DFT results

Compound, System, Method, Hf–C distance (bond broken in the reaction) [Å], MBO of the Hf–C bond that breaks in the reaction, Si–Cl distance (bond broken in the reaction) [Å], MBO of the Si–Cl bond that breaks in the reaction, Hf-Cl bond distance (bond that forms during the reaction) [Å], Hf–Cl Mayer BO (bond made in the reaction)
the transition state of the gas-phase reaction Hf(CH3)2Cp2 + SiCl(OSiH3)3 → Hf(CH3)2CpCl + Si(OSiH3)3(cyclo[CHCHCHCHCH]), "singlet path, step 2 of 2; second reactant: a molecular model of a chloride; surface modeled: silica", ωB97X-D3(BJ), 2.54, 1.07, 3.49, 0.07, 3.21, 0.33